{"formula": "AgTaS3", "sg": "R3c", "experiment": "AgTaS3 (phase not stated): density = 6.82 g/cm³ (orthorhombic, layered)", "xc": "PBEsol", "crystallographic density D_x [g/cc]": 6.530, "average nearest-neighbor distance [Å]": 2.352, "a-axis lattice constant [Å]": 6.343, "c-axis length [Å]": 16.86, "mean distance d_avg of the 6 nearest atoms from the Ta site [Å]": 2.453}
{"formula": "cubic ordered Cd₀.₇₅Hg₀.₂₅Se", "sg": "P4̄3m", "xc": "PBEsol", "crystallographic density D_x [g/cc]": 6.268, "average nearest-neighbor distance [Å]": 2.634, "a-axis lattice constant [Å]": 6.093, "mean distance d_avg of the 4 nearest atoms from the Hg site [Å]": 2.661}